crystalline WC/amorphous HfSiO4 stack, with 7 O/nm² at the interface
functional: DFT (r2SCAN)
remark: a learned potential made the glass; this method failed its lab check
effective work function: 4.705 eV

crystalline Ru3Tc/amorphous HfO2 stack, with 2 O/nm² at the interface
functional: DFT (r2SCAN)
remark: a learned potential made the glass; this method failed its lab check
effective work function: 4.437 eV

largely disordered NiTl/amorphous HfO2 stack
functional: DFT (r2SCAN)
remark: a learned potential made the glass; this method failed its lab check
effective work function: 4.161 eV

Sb3Al/amorphous HfO2 stack
functional: DFT (r2SCAN)
remark: a learned potential made the glass; this method failed a lab check: effective work function on HfO₂
effective work function: 3.754 eV

crystalline Hf3ZrN4 on amorphous HfO2
functional: DFT (r2SCAN)
remark: a learned potential made the glass; this method failed its lab check
effective work function: 3.308 eV

crystalline MoW/amorphous HfO2 stack
functional: DFT (r2SCAN)
remark: a learned potential made the glass; this method failed its lab check
effective work function: 3.986 eV

crystalline Ru3Ti/amorphous ZrO2 stack, with 4.5 O/nm² at the interface
functional: DFT (r2SCAN)
remark: a learned potential made the glass; this method failed its lab check
effective work function: 4.390 eV

largely disordered HfLa/amorphous ZrO2 stack, with 4.5 O/nm² at the interface
functional: DFT (r2SCAN)
remark: a learned potential made the glass; this method failed its lab check
effective work function: 3.494 eV

CoRh/amorphous HfO2 stack
functional: DFT (r2SCAN)
remark: a learned potential made the glass; this method failed a lab check: effective work function on HfO₂
effective work function: 4.617 eV

crystalline HfNb/amorphous ZrO2 stack
functional: DFT (r2SCAN)
remark: a learned potential made the glass; this method failed its lab check
effective work function: 3.561 eV

crystalline Al/amorphous HfSiO4 stack, with 2 O/nm² at the interface
functional: DFT (r2SCAN)
remark: a learned potential made the glass; this method failed its lab check
effective work function: 4.045 eV

crystalline W3Mo/amorphous Al2O3 stack, with 2 O/nm² at the interface
functional: DFT (r2SCAN)
remark: a learned potential made the glass; this method failed its lab check
effective work function: 4.410 eV

Zn3Hf on amorphous SiO2
functional: DFT (r2SCAN)
remark: a learned potential made the glass
effective work function: 3.883 eV
work function of the separated electrode: 4.050 eV
W_sep (unrelaxed): 0.498 J/m^2

Zn3Mo/amorphous Al2O3 stack
functional: DFT (r2SCAN)
remark: a learned potential made the glass; this method failed a lab check: effective work function on HfO₂
effective work function: 3.893 eV

crystalline TaVN2/amorphous HfO2 stack
functional: DFT (r2SCAN)
remark: a learned potential made the glass; this method failed its lab check
effective work function: 3.775 eV

AlGa/amorphous ZrO2 stack
functional: DFT (r2SCAN)
remark: a learned potential made the glass; this method failed a lab check: effective work function on HfO₂
effective work function: 3.752 eV

Ir3Al/amorphous ZrO2 stack
functional: DFT (r2SCAN)
remark: a learned potential made the glass; this method failed a lab check: effective work function on HfO₂
effective work function: 4.532 eV

crystalline W3ScN4/amorphous ZrO2 stack, with 7 O/nm² at the interface
functional: DFT (r2SCAN)
remark: a learned potential made the glass; this method failed its lab check
effective work function: 4.615 eV

crystalline Nb3TaC4/amorphous Al2O3 stack, with 7 O/nm² at the interface
functional: DFT (r2SCAN)
remark: a learned potential made the glass; this method failed its lab check
effective work function: 4.547 eV

largely disordered NiSc/amorphous ZrO2 stack
functional: DFT (r2SCAN)
remark: a learned potential made the glass; this method failed its lab check
effective work function: 3.576 eV

crystalline CuW/amorphous ZrO2 stack, with 2 O/nm² at the interface
functional: DFT (r2SCAN)
remark: a learned potential made the glass; this method failed its lab check
effective work function: 4.061 eV

Sn3W on amorphous Al2O3
functional: DFT (r2SCAN)
remark: a learned potential made the glass; this method failed a lab check: effective work function on HfO₂
effective work function: 4.323 eV

largely disordered PbZn/amorphous Al2O3 stack
functional: DFT (r2SCAN)
remark: a learned potential made the glass; this method failed its lab check
effective work function: 3.926 eV

crystalline Zr3VN4 on amorphous HfO2 with 2 O/nm² between them
functional: DFT (r2SCAN)
remark: a learned potential made the glass; this method failed its lab check
effective work function: 3.840 eV